We ran HSE06 on defect chalcopyrite Ga2CoS4 and found that its calculated smallest direct band-gap energy E_g,dir is 3.26 eV.